C5 Nb2 Si2 V1 in P3m1
functional: DFT-LDA
density of electronic states g(E) within roughly 0.2 eV on either side of the Fermi level: 0.519 states/eV per atom

Nb<sub>2</sub>GaC MAX phase in P6<sub>3</sub>/mmc, uniaxial strain ε = -0.5% along [0001]
functional: HSE06 hybrid DFT
density of electronic states g(E) within roughly 0.2 eV on either side of the Fermi level: 0.344 states/eV per atom
strain energy per atom: 0.327 meV atom⁻¹
axial stress under uniaxial loading (tensile positive): -1.034 GPa

Ag1 Co3 Ru1 in R3m, at 2 GPa
functional: DFT-LDA
density of electronic states g(E) within roughly 0.2 eV on either side of the Fermi level: 1.261 states/eV per atom
spin polarization near E<sub>F</sub>: -33.81 %
maximum site-projected spin moment: 1.653 μ_B

Fe4 Re1 V1 in F-43m, (001) in-plane biaxial strain of +2%
functional: r2SCAN meta-GGA
remark: doubtful
density of electronic states g(E) within roughly 0.2 eV on either side of the Fermi level: 0.980 states/eV per atom
spin polarization near E<sub>F</sub>: -35.73 %
maximum site-projected spin moment: 2.705 μ_B
M<sub>orb</sub> for the most magnetic atomic species: 0.065 μ_B
strain energy per atom: 9.329 meV atom⁻¹
average of the two in-plane principal stresses (tension taken as positive): 5.633 GPa